DFT results

Al5P2As3 [R3m], -0.5% biaxial strain in the (0001) plane / PBE+D3(BJ) / directionally averaged hole effective mass (harmonic mean): 0.297 mₑ / energy difference ΔE with respect to the unstrained lattice: 0.602 meV/atom / mean in-plane stress (negative in compression): -0.890 GPa
LiAg2 [P2/m] / SevenNet-l3i5 (machine-learned potential) (remark: without LO-TO splitting) / highest phonon wavenumber at q = 0 (without LO–TO splitting): 353 cm^-1